When a (100)-oriented surface of F4 Tl2 Zn1 (#139) (8.2 Å film) is calculated with DFT (r2SCAN), the VBM depth below vacuum is 6.58 eV.
When a substitutional lead impurity at the gallium site (site 2 of 2) in Al1 B2 Ga1 N4 (#156) (12.5% Pb) is calculated with DFT (r2SCAN), the a-axis length is 2.872 Å, the lattice parameter c is 19.15 Å, the ⟨dNN⟩ (dopant site, 4-fold coordination) is 2.134 Å and the ΔV_atom/V_atom is 1.988 %.
We ran DFT-PBEsol on a (101)-oriented surface of Ni1 Ru4 Y5 (#123) (6.6 Å film) and found that its specific surface energy is 1.96 J m⁻².
When the (010) surface of Cs2SrSn2Se4 (C2/m) (4.2 Å film) is calculated with PBEsol+D3 (remark: doubtful: the cells may differ in a second way, such as a distortion that only some of them made, so their differences needn't come from the stated change), the VBM depth below vacuum is 4.27 eV.
When the (100) surface of Ti6RhCu (I4/mmm) (8.5 Å film) is calculated with DFT (LDA) (remark: doubtful: it includes the strain energy of another functional's geometry), the specific surface energy is 2.27 J m⁻².
When the (11-20) surface of GaAlAsSb (R3m) (10.4 Å film) is calculated with DFT (r2SCAN), the electron affinity is 4.18 eV.
We ran PBEsol+SOC on Fe substituting for Ta (site 2 of 2) in SrTa4O11 (P6322) (1 in 8) and found that its total spin moment ms of the cell is 3.004 Bohr magnetons, its maximum site-projected spin moment is 2.255 Bohr magnetons and its maximum absolute site-resolved orbital moment m_orb is 0.012 Bohr magnetons.
We ran DFT (LDA) on a substitutional mercury impurity at the cadmium site in wurtz-stannite Ag2CdGeS4 (1 in 4) and found that its calculated max. energy gap near EF is 0.532 eV and its calculated energy of the lowest unoccupied state relative to the highest occupied state is 0.532 eV. Experiment gives undoped Ag2CdGeS4 (orthorhombic) a band gap of 2.32 eV.
When a (010)-oriented surface of Cu5 Pd6 V1 (#65) (5.8 Å film) is calculated with DFT (r2SCAN), the work function φ is 4.64 eV.
When a (110)-oriented surface of Mo1 W6 (#12) (8.7 Å film) is calculated with DFT (r2SCAN), the mean density of states in a window of roughly ±0.2 eV centred on EF is 0.719 states/eV per atom.
We ran rev-vdW-DF2 on Mg3ZnPt6Si2 (R3m) and found that its mean density of states in a window of roughly ±0.4 eV centred on EF is 0.257 states/eV per atom.
When As2 Ba1 Fe1 Rh1 (#119) is calculated with SevenNet-0 (machine-learned potential), the wavenumber of the lowest-lying optical phonon at the Brillouin zone centre (negative if imaginary) is 62.55 1/cm.
We ran hybrid DFT (HSE06) on a (110)-oriented surface of Fe3 Ni8 (#12) (9.5 Å film) (remark: doubtful: the cells may be in different spin or electronic states, so their differences needn't come from the stated change) and found that its work function φ is 4.05 eV.
We ran hybrid DFT (HSE06) on a neutral selenium-site vacancy (site 3 of 4) in Rb1 Se8 Ti5 (#12) (28-atom cell, from the pure elements) (remark: doubtful: it includes the strain energy of another functional's geometry) and found that its E_f is 2.88 eV.
We ran DFT-PBEsol on a neutral silicon-on-tin antisite defect in Ge1 Si2 Sn1 (#164) (32-atom cell) and found that its mean density of states in a window of roughly ±0.4 eV centred on EF is 0.073 states/eV per atom.
When a substitutional palladium impurity at the chromium site in A15 trichromium silicide (1 in 24) is calculated with HISS, the mean density of states in a window of roughly ±0.4 eV centred on EF is 0.436 states/eV per atom.
We ran PET-OMAD-S (machine-learned potential) on Ba4 P1 Pt1 (#15) and found that its formation energy is -0.62 eV/atom.
We ran DFT-PBEsol on a (001)-oriented surface of Al6 Co1 Ga2 (#71) (12.5 Å film) and found that its mean density of states in a window of roughly ±0.2 eV centred on EF is 0.423 states/eV per atom.
We ran DFT (LDA) on a (010)-oriented surface of Ge1 Rh1 Zr1 (#62) (4.0 Å film) and found that its work function φ is 4.69 eV.
When a (100)-oriented surface of Fe1 Ga1 Pt3 (#15) (6.5 Å film) is calculated with hybrid DFT (HSE06), the calculated band-gap energy is 0.00 eV.
We ran DFT-PBEsol on a (010)-oriented film of As3 Fe2 Ti4 (about 11 Å thick ({10-10} on the underlying hexagonal axes)) and found that its net spin moment is 0.36 μB per atom.
We ran DFT (r2SCAN) on a substitutional mercury impurity at the gallium site (3-fold site) in iron trigallide (FeGa3) (#136) (1 in 24) (remark: doubtful) and found that its total spin moment ms of the cell is 1 Bohr magnetons and its maximum site-projected spin moment is 0.999 Bohr magnetons.
We ran PET-OMAD-S (machine-learned potential) on Ge4 S4 Sn1 Te1 (#160) and found that its formation energy is -0.26 eV/atom.
When a (001)-oriented surface of Ga1 S8 V4 (#216) (4.8 Å film) is calculated with DFT-PBEsol, the mean nearest-neighbour distance is 2.266 Å, the distance between the top and bottom atomic planes of the slab is 2.791 Å and the minimum atomic pair distance r_min is 2.240 Å.
We ran hybrid DFT (HSE06) on Au1 Cs1 S1 Se2 (#15) and found that its a-axis length is 6.562 Å, its b is 14.08 Å and its lattice parameter c is 7.877 Å.
We ran HSEsol on Co substituting for Al in PdAl (P213) (1 in 16) and found that its mean density of states in a window of roughly ±0.4 eV centred on EF is 0.261 states/eV per atom, its spin polarization near EF is 6.91 %, its total spin moment ms of the cell is 2.216 Bohr magnetons and its maximum site-projected spin moment is 2.514 Bohr magnetons.
When Cd1 Ga1 Ge1 In1 N4 (#82) is calculated with DFT-PBEsol (remark: doubtful), the mean electronic dielectric constant ε∞ is 7.991 and the static refractive index n(0) averaged over directions is 2.827.
We ran hybrid DFT (HSE06) on Mg1 Se2 Zn1 (#6) and found that its theoretical density is 4.164 g/cm³, its mean nearest-neighbour distance is 2.492 Å, its a-axis length is 6.713 Å, its b is 8.240 Å, its lattice parameter c is 7.140 Å and its cell angle beta (conventional cell) is 90.00 deg.
We ran DFT (r2SCAN) on a substitutional gallium impurity at the magnesium site (site 2 of 2) in Mg2 O6 W1 Zn1 (#146) (1 in 8) and found that its total spin moment ms of the cell is 1 Bohr magnetons and its maximum site-projected spin moment is 0.163 Bohr magnetons.
When a neutral rhodium-site vacancy (14-fold site) in P2 Rh5 Y2 (#123) (36-atom cell) is calculated with DFT-PBEsol, the mean density of states in a window of roughly ±0.4 eV centred on EF is 0.456 states/eV per atom.
We ran DFT (r2SCAN) on Hf5 Rh1 Sb2 (#140) and found that its cell volume per atom is 20.8 Å³/atom.
When Al2 Cu1 Ni2 (#156) is calculated with EAM (force field), the incompressibility is 100 GPa.